Simulation summary

With TASK, we obtain for a (11-20)-oriented surface of strontium magnesium arsenide (SrMg₂As₂) (P-3m1, no. 164) (thickness t = 17.6 Å) an E_vac − E_VBM of 4.32 eV.
With PET-OMAD-S (machine-learned potential), we obtain for a (11-20)-oriented surface of intermetallic Sc₃Zr (P-6m2, no. 187) (thickness t = 8.1 Å) a surface energy γ of 1.39 J m-2.
With DFT-r2SCAN, we obtain for Ta7Ni6 (R-3m) an enthalpy of formation of -0.26 eV atom⁻¹.
Calculations on Br₂CdI₂Pb (C2/m, no. 12) with rVV10 (remark: without LO-TO splitting) yield a highest optical phonon frequency at Γ of 129 cm-1.
With DFT-r2SCAN, we obtain for a (010)-oriented surface of intermetallic Pd₅Ni₄ (Immm, no. 71) (thickness t = 8.0 Å) a work function Φ of 4.40 eV.
Calculations on strontium nickel copper silicide (Sr₂NiCu₃Si₂) (P3m1, no. 156) with DFT-r2SCAN yield an average volume per atom of 19.2 Å³/atom.
With MS-B86bl, we obtain for substitutional lanthanum on the hafnium site (La_Hf) in C₃HfSi₂ (Imm2, no. 44) (1 out of 9) (remark: doubtful: it includes the strain energy of another functional's geometry) an energy of substitution of 2.59 eV.
Calculations on a (100)-oriented surface of intermetallic Ba₂LaRh (P4/nmm, no. 129) (thickness t = 8.2 Å) with DFT-HSE06 yield a work function Φ of 2.33 eV.